{"formula": "gas-phase ligand exchange between NbHCl4 and SiH4 to form NbH2Cl3 and SiH3Cl", "xc": "transition-state theory with Eckart tunneling on r2SCAN-D4//ωB97X-D3(BJ)", "remark": "not checked against measurements", "log10 of the rate constant in cm³ molecule⁻¹ s⁻¹ (100 °C, high-pressure limit)": -26.0, "log10 of the rate constant in cm³ molecule⁻¹ s⁻¹ (200 °C, high-pressure limit)": -23.3, "log10 of the rate constant in cm³ molecule⁻¹ s⁻¹ (300 °C, high-pressure limit)": -21.6, "log10 of the rate constant in cm³ molecule⁻¹ s⁻¹ (400 °C, high-pressure limit)": -20.3}
{"formula": "a shorted capacitor of polar (Pca21) Hf0.5Zr0.5O2 (001) between O-ended RuO2(100) electrodes", "case": "8 cation planes thick, ordered alloy, rutile RuO2 strained to fit the film, abrupt single-domain model, polarization counted from cubic fluorite, with 1 O removed for each outermost cation at its top interface, polarized toward the top interface", "xc": "spin-polarized r2SCAN+rVV10 on geometries relaxed without spin", "remark": "not checked against measurements; an electrode reconstructed; an energy is sensitive to spin; the reference film became distorted at an interface; includes any change in the interface's reconstruction", "energy change from the stoichiometric interface (relative to O2 at 0 K, uncorrected) [eV per O removed]": 3.16}
{"formula": "dissociation of adsorbed HCOOH into adsorbed COOH and H on F-precovered Ir(211) (12.8 F atoms per nm²)", "case": "simulation cell of 1.09 nm² in the surface plane", "xc": "r2SCAN+rVV10//rev-vdW-DF2", "remark": "the same calculation in rev-vdW-DF2 missed its lab check on clean surfaces' barriers; the layer rearranges into a higher form than its reference, and a lower one may exist; the clean surface's value is doubtful", "energy of the transition state less that on the clean surface, both relative to the gas [eV]": 1.09}
{"formula": "bixbyite yttria", "case": "V_Y center, Y site with O coordination number 6 and average bond distance 2.28 Å, supercell moment 1 μB for charge -2, 0 μB for charge -3", "xc": "DD-r2SCAN", "remark": "one charge is never the lowest (negative U); the host also self-traps holes; such values missed their lab check", "vertical emission energy if radiative (hole capture at charge -3) [eV]": 1.07, "vertical photoionization energy (hole release from charge -2) [eV]": 3.82}
{"formula": "low-cristobalite SiO2(101) with 4.9 F per nm²", "case": "ligand transfer F* + BF2Cl → Cl* + BF3, which hands Cl to a top Si atom (originally bonded to 3 O and 1 F), lateral cell area of 1.63 nm²", "xc": "rev-vdW-DF2//r2SCAN+rVV10", "remark": "r2SCAN+rVV10 missed its lab check on barriers", "activation barrier (from the adsorbed state) [eV]": 1.24, "transition-state energy (relative to the separated reactants) [eV]": 1.02, "reverse barrier (from the adsorbed products) [eV]": 1.33, "overall barrier (largest rise from any state to a later one, desorption included) [eV]": 1.24}
{"formula": "beryllium selenide (BeSe)", "sg": "F-43m", "case": "(1 0 0) surface, outermost Be atom of a stepped slab, thickness 18.1 Å, in-plane cell 5.17 Å × 5.17 Å", "xc": "r²SCAN", "remark": "may depend on the slab's thickness", "Bader charge [e]": 1.60, "shortest Be-Se distance [Å]": 1.992}
{"formula": "wurtzite AlN alloyed with Y at 33.3% of the cation sites", "case": "(0001) epitaxial film, biaxial strain of -2%, alloy modelled by one Al32Y16N48 SQS, spatially uniform P reversal passing through hexagonal BN-like layers", "xc": "r2SCAN+rVV10", "spontaneous polarization (half the charge switched along c) [μC/cm²]": 117.5, "mean travel of the anions relative to the cations [Å]": 1.230, "effective charge of an anion over its travel [e]": -2.93}
{"formula": "R3m phase of InGaZnO4 with hafnium impurities occupying 4% of the zinc lattice sites (4.9×10²⁰ per cm³)", "case": "periodically doped crystal, Ga and Zn segregated by layer, neutral dopants, cell held at the pristine r2SCAN size and shape, no spin-orbit interaction", "xc": "LAK on r2SCAN geometries", "remark": "not checked against measurements", "dopant scattering potential for electrons (rms matrix element times cell volume, between states 0.50 Å⁻¹ apart and 0.80 eV from the band edge) [eV Å³]": 67}